DFT results

* WMoS3Se, 2D sheet, in-plane uniaxial ε = -2%, ⊥ shortest lattice translation: DFT-r2SCAN (remark: doubtful) E_vac − E_CBM 4.28 eV
* Mg3Zn3Se4Te2 (P3m1, #156): PET-OMAD-S+D3(BJ) (machine-learned potential) single-crystal elastic constant C44 9.01 GPa, ν (Hill average) 0.372, polycrystalline longitudinal sound velocity 3.957 km s⁻¹, isotropic aggregate VS 1.789 km s⁻¹, Debye temperature derived from elastic moduli 204.5 K
* VTaS4 (Pnc2, #30): DFT-HSE06 D(E) averaged from about 0.4 eV below to about 0.4 eV above EF 0.474 states/eV per atom
* In2Cu2BiSb (P-4m2, #115): PET-MAD-S 1.6 (machine-learned potential) heat of formation 0.03 eV per atom
* BaZn2Si (R3m, #160): r2SCAN+SOC atomic volume 23.8 A^3/atom
* TaCo (P4/nmm): DFT-HSE06 D(E) averaged from about 0.2 eV below to about 0.2 eV above EF 0.420 states/eV per atom, electron spin polarization in an energy window around EF -32.25 %, largest atomic spin magnetic moment 1.831 μ_B
* Au3Cu (I4/mmm, #139): EAM (force field) bulk modulus 211 GPa
* Cs3PSeS2 (Cc, #9): DFT-PBEsol (remark: doubtful) mh* (harmonic average over directions) 1.859 m_e
* Na2BaSrB2O6 (Cm), -2% biaxial strain in the (100) plane: DFT-HSE06 atomic volume 12.6 A^3/atom
* PdNi3Au3In3 (P3m1, #156): DFT-r2SCAN heat of formation -0.15 eV per atom
* NbMo3S2Se6 (P3m1, #156): HSE06+D3(BJ) computed bandgap 0.00 eV
* Hf2TiSe3Te3 (P3m1, #156): rev-vdW-DF2 D(E) averaged from about 0.2 eV below to about 0.2 eV above EF 0.306 states/eV per atom
* Fe4PtNi (Cmmm), -0.8% biaxial strain in the (001) plane: MVS D(E) averaged from about 0.2 eV below to about 0.2 eV above EF 0.840 states/eV per atom, electron spin polarization in an energy window around EF -68.40 %, largest atomic spin magnetic moment 2.943 μ_B
* Ba2P2O7 (C2/m, #12): MACE-MPA-0 (machine-learned potential) heat of formation -2.86 eV per atom
* KBaSb (P-62m, #189): AM05 bulk modulus 24 GPa
* ZrRuCoGe (F-43m): PET-OMat-S (machine-learned potential) (remark: without LO-TO splitting) ω_max(Γ) 216 1/cm
* TaTiW2 (Fm-3m): vdW-DF2 minimum optical phonon frequency ω_min at the Γ point (imaginary modes negative) 128.9 1/cm
* Ti2W2CoAl7 (Imm2, #44): SevenNet-l3i5 (machine-learned potential) VRH shear modulus G 42.93 GPa, E_VRH 117.5 GPa, ν (Hill average) 0.368, polycrystalline longitudinal sound velocity 5.570 km s⁻¹, isotropic aggregate VS 2.543 km s⁻¹, Debye temperature derived from elastic moduli 347.4 K
* FeCo3Pt3 (R3m, #160): MACE-MPA-0 (machine-learned potential) minimum optical phonon frequency ω_min at the Γ point (imaginary modes negative) 41.19 1/cm
* Rb2Na3Br5 (C2/m, #12): WC mh* (harmonic average over directions) 1.278 m_e
* TeSe3O8 (C2, #5): RS-DDH computed minimum direct energy gap 4.306 eV
* Ti4NiAu3 (P4/mmm, #123): DFT-r2SCAN mass density 10.99 g cm⁻³, mean nearest-neighbour distance 2.760 angstrom, unit cell dimension a 2.892 angstrom, unit-cell edge length c 15.19 angstrom, mean distance d_avg of the 8 nearest atoms from the Ni site 2.597 angstrom
* IrSi2 (Fm-3m, #225), at the lattice parameters of CoSi2: DFT (LDA) D(E) averaged from about 0.2 eV below to about 0.2 eV above EF 0.245 states/eV per atom, mean Fermi velocity ⟨vF⟩ 10.64 10⁵ m/s
* ScSnH5 (Immm, #71): EV93 D(E) averaged from about 0.2 eV below to about 0.2 eV above EF 0.125 states/eV per atom
* VCuAl (P4/nmm, #129): rSCAN (remark: doubtful: it includes the strain energy of another functional's geometry) heat of formation -0.21 eV per atom
* Li2HfSSe2 (C2/m, #12): DFT-HSE06 strong optical absorption onset E_onset at 10 μm⁻¹ 2.824 eV, reflectance (589 nm) 23.06 %, index of refraction at 589 nm 2.847, Im(ñ) at 589 nm 0.052, index of refraction at 193 nm 2.423, Im(ñ) at 193 nm 1.552
* Rb3KZn2Pb2 (Pm), -0.75% biaxial strain in the (001) plane: CAM-B3LYP computed minimum direct energy gap 2.929 eV
* SrZn5Se6 (C2/m, #12): DFT-r2SCAN me* 0.52 m_e
* Hf4ScGaN2 (P-6m2, #187): DFT-HSE06 computed bandgap 0.00 eV
* WSi2 (Pnma), -1.6% biaxial strain in the (001) plane: DFT-r2SCAN unit cell dimension a 5.973 angstrom, lattice parameter b 3.287 angstrom, unit-cell edge length c 8.413 angstrom, mass density 9.652 g cm⁻³, mean nearest-neighbour distance 2.473 angstrom, shortest Si–X distance (X in the first shell) 2.385 angstrom [expt.: unstrained WSi2 (C11b, I4/mmm): density = 9870 kg/m³]
* RuNiCu9Al (P3m1, #156): DFT-HSE06 computed bandgap 0.00 eV
* ZrTiSe4 (P2/m, #10), -1% uniaxial deformation along [010]: rVV10 D(E) averaged from about 0.2 eV below to about 0.2 eV above EF 0.217 states/eV per atom, E_strain 0.780 meV per atom, uniaxial stress (tension positive) -0.949 GPa